Computed values

Calculations on Os on Si's site in 4H-SiC (P63mc) (4H polytype, charge +1, spin 1/2, on the quasi-cubic site of Si, about Cs symmetry, nucleus: C with 4 Si at 1.87 to 1.89 Å, 4.38 Å from the atom with the most spin, mean of 2 alike) with r2SCAN on HSE06 geometries (remark: in a test radical the isotropic part was over 25% off the all-electron value) yield an isotropic ¹³C hyperfine coupling a of 2.88 MHz and an axial ¹³C hyperfine coupling b (A∥ = a + 2b) of 1.00 MHz.